PdGe12Si16P3 (P1, triclinic) by r²SCAN -> enthalpy of formation 0.01 eV per atom
Au8Sr3 (Immm, orthorhombic) by r²SCAN -> Im ε_inter at ħω = 0.5 eV 67, Im ε_inter at ħω = 0.75 eV 37, Im ε_inter at ħω = 1 eV 23, Im ε_inter at ħω = 1.25 eV 20, Im ε_inter at ħω = 1.5 eV 19, Im ε_inter at ħω = 2 eV 8.8
HgNa6F8 (Fm-3m, cubic) by r²SCAN -> average Bader volume per Na atom 8.1 Å^3, average Bader volume per Hg atom 17.5 Å^3, average Bader volume per F atom 17.0 Å^3
ZrIn (P4/mmm) by r²SCAN -> mean imaginary part of the interband dielectric function from 800 to 2500 nm 17
Ba2YAlO5 (P21/c) by r²SCAN -> energy spacing of the two uppermost valence bands 0.00 eV
NaLi2VF6 (R3) by r²SCAN+U -> electron effective mass for density of states calculations 29 m₀, effective density of states for electrons at room temperature 3.8e+21 cm^-3, splitting between the lowest CB and the next like-spin CB 2.19 eV, ΔE from CBM to opposite-spin CBM 1.25 eV, valence-band density-of-states effective mass 37 m₀, effective density of states in the valence band at room temperature 5.7e+21 cm^-3
YPSe2S2 (P-1) by r²SCAN+rVV10 -> first-order pressure coefficient of the electronic gap -64.9 meV/GPa, calculated band gap volume deformation potential 1.36 eV, calculated logarithmic volume derivative of the minimum direct bandgap 1.10 eV, modulus of hydrostatic compression 21.0 GPa
MnRbI3 (P-1, triclinic) by r²SCAN+U+rVV10 shifted to the HSE06 gap -> refractive index extrapolated to infinite wavelength 1.86, high-frequency dielectric constant 3.45, RI at 589 nm 1.91, long-wavelength Δn 0.035, birefringence at a wavelength of 589 nm 0.042, ν_d 22